{"formula": "CsCu2VTe4", "sg": "Pma2", "case": "(100) surface", "xc": "r²SCAN", "remark": "may be polar", "E_surf [J/m2]": 0.32}